{"compound": "ordered Ga0.5Al0.5Sb", "space_group": "No. 115", "system": "Cr_Al, chemically ordered alloy", "method": "HSE06 hybrid DFT", "distance between Cr and its nearest neighbor Sb in the -2 charge state [Å]": 2.67, "Cr off-site displacement, q = -2 [Å]": 0.01}